First-principles data

At the rev-vdW-DF2 level, the surface dissociation step CHCCHC(ad) → 2 CHC(ad) on iridium(100) (remark: not checked against measurements) shows a reaction energy (each species adsorbed separately) of -0.23 eV.
At the rev-vdW-DF2//r2SCAN+rVV10 level, the ligand transfer O* + SOCl2 → O-SOCl* + Cl*, which hands Cl to a top La atom (originally bonded to 6 O) on adsorbate-free hexagonal La2O3(0001) surface (1.20 nm² cell) (remark: not checked against measurements; the ligand ends on another atom) shows a reaction energy (from the separated reactants to the product, at the best site found) of -2.56 eV.
At the r2SCAN+rVV10 level, the etch step (*N)(*O)2Si(NH2) + HF(g) + NH3(g) → (*O)2SiF(NH2) + *NH + NH3(g) (HF breaking the Si-N back bond, with NH3 as the proton's relay) on a-Si2N2O with coverages of 1.7 nm⁻² for NH2, 3.4 nm⁻² for OH and 3.4 nm⁻² for NH (at the Si that starts bonded to O at 1.63, O at 1.64, N at 1.71 and N at 1.72 Å, whose 1.72 Å bond breaks, 1.18 nm² cell) (remark: not checked against measurements; its edge-sharing tetrahedra may be unusually reactive; one patch of a glass that a learned potential made; one site of one small amorphous model; the surface is metastable, as it has a lower form) shows a reaction energy (from the separated reactants to the separated products) of -0.59 eV, a reaction energy (from the separated reactants to the adsorbed products, before desorption) of -1.33 eV and a desorption energy of the gaseous product of 0.73 eV.
According to optB88-vdW//rev-vdW-DF2, the reaction CHNH2* → NH2* + CH* on Si/Ti-terminated Ti5Si3(0001) (remark: not checked against measurements; the program warned about an electronic state) has a reaction energy (each species adsorbed separately) of -1.11 eV.
According to r2SCAN+rVV10//rev-vdW-DF2, the reaction Rh(C2H4)2(acac)* + O* → Rh(C2H4)2* + CH3C(O)2CHC(CH3)O* on Rh(100) (acac: acetylacetonate) (remark: this method puts whole depositions too far uphill) has a reaction energy (each species adsorbed separately) of -0.17 eV.
According to optB88-vdW//rev-vdW-DF2, CH3C* dissociation into CH3* and C* on the Co/Si-terminated CoSi2(110) surface (remark: not checked against measurements) has a reaction energy (each species adsorbed separately) of 0.72 eV.
At the rev-vdW-DF2//r2SCAN+rVV10 level, the reaction O-H* + SiH2(NEt2)2 → O-SiH2(NEt2)* + HNEt2 (first ligand exchange) on hydroxylated ZnO(10-10) (wurtzite) with 3.0 terminal OH, 3.0 bridging OH and 3.0 H2O per square nanometre (1.34 nm² cell) (remark: not checked against measurements; the by-product is still bonded) shows a reaction energy (from the separated reactants to the adsorbed products, before desorption) of -0.48 eV and a desorption energy of the gaseous product of 0.71 eV.
According to RPBE//rev-vdW-DF2, the SiBrCH3* → CH3* + SiBr* step on the Si-terminated ZrSi2(021) slab (bulk axes ordered c < a < b) (remark: not checked against measurements) has a reaction energy (each species adsorbed separately) of -0.52 eV.
At the r2SCAN on r2SCAN+rVV10 geometries level, the reaction Sn-O + HF → Sn-F + H-O of one molecule with one Sn-O bond in ZnSnO3 in the amorphous state (at one 2.03 Å bond picked for a low product, with the attacked Sn bonded to 5 O, and the leaving O to 3 Sn at angles of 114° and 144° to the bond) (remark: the same calculation in r2SCAN+rVV10 missed its lab check on reaction energies; a learned potential made the glass; other bonds change too; the search is unsure in glasses with a metal; the molecule splits at another bond first; the attacked bond doesn't fully break) shows a reaction energy (from the free gas and the empty glass, negative if favourable) of -0.83 eV.
According to r2SCAN+rVV10, the ligand transfer F* + Al(CH3)3 → CH3* + AlF(CH3)2, which hands CH3 to a top Al atom (originally bonded to 2 O and 2 F; already with 2 CH3 in place of as many F) on fluorinated α-Al2O3(0001) with 10.2 F/nm² (1.37 nm² cell) (remark: not checked against measurements; a state may be metastable; the starting surface has a lower form) has a reaction energy (from the separated reactants to the separated products, in the surface's lowest form found) of 1.21 eV.
According to HSE06-D3(BJ)//r2SCAN+rVV10, the reaction O-H* + O-SiCl3* → (O)2SiCl2* + HCl (later ligand exchange; following O-H* + SiCl4 → O-SiCl3* + HCl; the grafted Si is bonded to two O and one OH of the surface) on hydroxylated monoclinic HfO2(001), with 7.6 bridging OH per nm² (1.06 nm² cell) (remark: not checked against measurements) has a reaction energy (to the separated products) of 0.37 eV, a reaction energy (to the adsorbed products, before desorption) of -0.16 eV and a desorption energy of the gaseous product of 0.54 eV.
According to optB88-vdW//rev-vdW-DF2, the RuO3(OH)* + H* → RuO3* + H2O* step on the (110) surface of RuAl with mixed Al/Ru termination (remark: this method puts whole depositions too far uphill) has a reaction energy (each species adsorbed separately) of 0.82 eV.
At the optB88-vdW//rev-vdW-DF2 level, the reaction Cu(acac)2* + H* → Cu(acac)* + Hacac* on Al/Cu-terminated θ-CuAl2(101) (Hacac: acetylacetone (enol), acac: acetylacetonate) (remark: this method puts whole depositions too far uphill) shows a reaction energy (each species adsorbed separately) of 0.57 eV.
According to rev-vdW-DF2, the Br-loss step SiH3Br* → SiH3* + Br* on the ScSi(010) slab (Sc/Si-terminated, bulk cell edges c < a < b) (remark: not checked against measurements) has a reaction energy (each species adsorbed separately) of -1.20 eV.
At the r2SCAN+rVV10//rev-vdW-DF2 level, the reaction Ta(NH2)I5* → Ta(NH)I5* + H* on N-terminated ε-TaN(10-11) (remark: this method puts whole depositions too far uphill; may include the slab's own magnetism; a pose with a barely broken bond is lower) shows a reaction energy (each species adsorbed separately) of -0.75 eV.
At the r2SCAN+rVV10//rev-vdW-DF2 level, Al(CH2CHCH2)Cl2(a) → Al(CH2CHCH2)Cl(a) + Cl(a) on the Al-terminated (100) face of NiAl (remark: this method puts whole depositions too far uphill) shows a reaction energy (each species adsorbed separately) of -0.13 eV.
At the rev-vdW-DF2//r2SCAN+rVV10 level, the etch step *NH2 + *NH → *N + NH3(g) (NH3 forming from NH2 and a neighbouring NH; once the site has reacted with 3 HBr) on unpassivated TiN(100) surface (1.16 nm² cell) (remark: not checked against measurements; its electronic state is in doubt; the initial surface may have a lower form; the reference surface relaxed to a lower form) shows a reaction energy (to the adsorbed products, before desorption) of -1.12 eV.
According to optB88-vdW//rev-vdW-DF2, the elementary step Si2H6* → SiH3SiH2* + H* on δ-phase Ni2Si(100) in the b < a < c axis setting (Ni termination) with Si pre-adsorbed at 13.4 per nm² (1.05 nm² cell) (remark: not checked against measurements; the surface itself rearranges) has a reaction energy (each species adsorbed separately) of -1.27 eV.
At the PBE0-D3(BJ) on r2SCAN+rVV10 geometries level, the reaction Si-O + HBr → Si-Br + H-O of one molecule with one Si-O bond in amorphous MgSiO3 (lowest found in a search over such bonds) (remark: the same calculation in r2SCAN+rVV10 missed its lab check on reaction energies; a learned potential made the glass; the search is unsure in glasses with a metal; the attacked bond doesn't fully break) shows a reaction energy (from the free gas and the empty glass, negative if favourable) of 0.31 eV.
At the RPBE//rev-vdW-DF2 level, the reaction MoH2Cp2* + H* → MoH2(Cp)* + CpH* on Mo(111) (remark: this method puts whole depositions too far uphill; an adsorbate's ring lies on the surface, and has nearly left its metal) shows a reaction energy (each species adsorbed separately) of -0.34 eV.
At the rev-vdW-DF2//r2SCAN+rVV10 level, the etch step (*Ge)(*GeF)(*Si)SiF → the surface without it + SiF2(g) (SiF2 leaving, with its neighbour's F; once the site has reacted with 1 F2) on bare Si0.5Ge0.5(100), with buckled dimers (p(2×2)) (1.22 nm² cell) (remark: not checked against measurements; for the first to leave a perfect terrace; it's only for a move to another site; one random arrangement of the alloy) shows a reaction energy (to the adsorbed products, before desorption) of 2.08 eV.
At the optB88-vdW//rev-vdW-DF2 level, the reaction CHCHCHCHC* → CHCCHCHC* + H* on Al/Cu-terminated η2-CuAl(001) (axes b < c < a) (remark: not checked against measurements) shows a reaction energy (each species adsorbed separately) of 0.26 eV.
At the r2SCAN+rVV10 level, the reaction Si-CH3 + CH3OH → Si-OCH3 + CH4 of one molecule with one Si-CH3 bond in organosilicate glass (SiCOH) with one methyl group to each Si (modelled as Si22C22O33H66) (at one 1.84 Å bond picked as typical, with the attacked Si bonded to 3 O and 1 C, and the leaving C to 3 H and 1 Si at angles of 110°, 111° and 112° to the bond) (remark: this method missed its lab check on reaction energies; the glass is a bond-switching model) shows a reaction energy (from the free gas and the empty glass, with the by-product removed to the gas, negative if favourable) of -1.21 eV.
According to RPBE//rev-vdW-DF2, the decomposition of surface-bound N2O to surface-bound NO and N on Ru(0001) with 2.0 coadsorbed CH2CHCHCH2 per nm² (1.02 nm² cell) (remark: not checked against measurements) has a reaction energy (each species adsorbed separately) of -2.01 eV.
At the optB88-vdW//rev-vdW-DF2 level, the reaction Si2H6* → SiH3SiH2* + H* on Si-terminated NbSi2(10-12) precovered with 3.9 N(CH3)2 per nm² (1.53 nm² cell) (remark: not checked against measurements; the layer rearranges into a higher form than its reference, and a lower one may exist; an adsorbed state may be short-lived; the surface itself rearranges) shows a reaction energy (each species adsorbed separately) of -0.88 eV.
At the r2SCAN+rVV10//rev-vdW-DF2 level, the reaction Ni(NO)* → Ni* + NO* on Ni/Si-terminated NiSi(010) (axes b < a < c) (remark: this method puts whole depositions too far uphill) shows a reaction energy (each species adsorbed separately) of -0.55 eV.
According to rev-vdW-DF2//r2SCAN+rVV10, the etch step F2(g) → F (on a further Si and a further Si) + F (on the site's neighbour Si), with the surface's Si-Si parted (the first reaction of F2 near the Si-Si back bond of (*Si)2(*SiH)SiH; biaxially strained by -2%) on Si(100)-(2×1), with one H on each dimer atom (1.14 nm² cell) (remark: not checked against measurements) has a reaction energy (from the separated reactants to the product) of -5.26 eV.
At the r2SCAN+rVV10 level, the reaction Si-O + H2S → Si-SH + H-O of one molecule with one Si-O bond in amorphous silicon oxycarbide with 9% C and no H (modelled as Si42C10O64) (at one 1.63 Å bond picked as typical, with the attacked Si bonded to 4 O, and the leaving O to 2 Si at an angle of 134° to the bond) (remark: this method missed its lab check on reaction energies; the glass is a bond-switching model) shows a reaction energy (from the free gas and the empty glass, negative if favourable) of 1.53 eV.
At the optB88-vdW//rev-vdW-DF2 level, the reaction C2* → 2 C* on Al/Co-terminated CoAl(110) precovered with 14.3 Al per nm² (0.91 nm² cell) (remark: not checked against measurements; an adsorbed state may be short-lived; the surface itself rearranges) shows a reaction energy (each species adsorbed separately) of -1.00 eV.
At the RPBE//r2SCAN+rVV10 level, the etch step *Ga + *NH + HF(g) + NH3(g) → *Ga-F + *NH-H + NH3(g) (HF splitting its H-F bond over Ga and NH, with NH3 as the proton's relay) on GaN(10-10) surface with one NH2 on every surface Ga atom and one H on every surface N atom (0.99 nm² cell) (remark: not checked against measurements; other bonds change too) shows a reaction energy (from the separated reactants to the separated products) of 0.50 eV, a reaction energy (from the separated reactants to the adsorbed products, before desorption) of 0.14 eV and a desorption energy of the gaseous product of 0.37 eV.
At the r2SCAN+rVV10//rev-vdW-DF2 level, the surface step SiH3CH3(ads) → CH3(ads) + SiH3(ads) on Co/Si-terminated CoSi(100) with a preadsorbed CO coverage of 3.4 nm⁻² (1.17 nm² cell) (remark: not checked against measurements; the slab's lower magnetic state isn't used) shows a reaction energy (each species adsorbed separately) of -0.23 eV.
According to optB88-vdW//rev-vdW-DF2, CH3NCCH2* → CH3N* + CH2C* on Al-terminated Ni2Al3(10-11) (remark: not checked against measurements) has a reaction energy (each species adsorbed separately) of -0.57 eV.